r2SCAN molecular dynamics run on bare MgO(100), one impact of a neutral 35 eV Ar atom, incident along the normal, aimed at a point 0.1 Å from the highest Mg atom, on a line that passes 0.10 Å from Mg at the top and 0.09 Å from O 2.1 Å below the top, slab at 0 K (remark: the total energy wasn't well conserved; one trajectory, not a mean) finished: final kinetic energy of the remaining atoms after 238 fs = 10.35 eV, potential energy change at the end of the simulation (238 fs) = 9.98 eV, cumulative energy removed by heat-bath damping at the end of the run (t = 238 fs) = 12.44 eV
r2SCAN molecular dynamics run on clean TiN(100), one impact of a neutral 15 eV Ar atom, at normal incidence, lateral offsets 1.08 Å from N at the top and 1.12 Å from Ti 0.2 Å down from the top, surface at 0 K (remark: one trajectory, not a mean) finished: final kinetic energy of the remaining atoms after 205 fs = 4.49 eV, potential energy change at the end of the simulation (205 fs) = 4.51 eV, cumulative energy removed by heat-bath damping at the end of the run (t = 205 fs) = 1.96 eV